DFT results

Formula & Space group & Functional & TD-DFT optical penetration depth δ_p at λ = 30.4 nm [nm] & TD-DFT optical penetration depth δ_p at λ = 58.4 nm [nm] & R(30.4 nm) from TDDFT [%] & R(58.4 nm) from TDDFT [%] \\
\hline
orthorhombic RuIrO4 & Cmmm, no. 65 & r²SCAN & 11.8 & 6.4 & 2 & 12.3 \\
monoclinic Ba3RuO6 & P21/c, no. 14 & r²SCAN & 25.0 & 6.5 & 1.07 & 10.5 \\
Na2US3 & C2/m & r²SCAN & 38.5 & 24.4 & 0.29 & 2.4 \\
eta-Hf3N2 & R-3m & r²SCAN & 5.8 & 9.8 & 4.39 & 12.5 \\
orthorhombic HoCrO3 & Pnma, no. 62 & r²SCAN & 9.9 & 7.2 & 2.93 & 9.4 \\
cubic Co9S8 & Fm-3m, no. 225 & r²SCAN & 28.3 & 7.3 & 0.67 & 23.0 \\
orthorhombic perovskite CaTiO3 & - & r²SCAN & 9.7 & 7.1 & 2.38 & 9 \\
tetragonal FePt4 & I4/m, no. 87 & r²SCAN & 9.6 & 4.1 & 2.89 & 23.4 \\
orthorhombic Cu2FeSiS4 & Pmn21, no. 31 & r²SCAN & 56.5 & 14.3 & 0.28 & 11.0 \\
chalcopyrite MgSiP2 & I-42d, no. 122 & r²SCAN & 305.0 & 44.4 & 0.12 & 4.9 \\
hexagonal URuSb & P-62m, no. 189 & r²SCAN & 18.1 & 12.1 & 0.87 & 5.3 \\
monoclinic Gd5Te7 & C2/m, no. 12 & r²SCAN & 29.3 & 58.6 & 0.33 & 0.94 \\
Si3C & P-4m2 & r²SCAN & 105.9 & 31.9 & 0.35 & 11.9 \\
monoclinic Li3RuO4 & P2/c, no. 13 & r²SCAN & 18.5 & 6.2 & 0.98 & 17.6 \\
NpNiRu & Imma & r²SCAN & 15.0 & 6.4 & 1.86 & 10.9 \\
Ti4C3N & R-3m & r²SCAN & 12.4 & 5.8 & 1.07 & 24.7 \\